We ran r2SCAN+rVV10 on actinium iodide(201) surface (space group P2_1/m) and found that its γ_surf is 0.1 J m-2.
When cesium orthovanadate (space group Pnma) is calculated with DFT-r2SCAN, the V/N is 24 A^3/atom.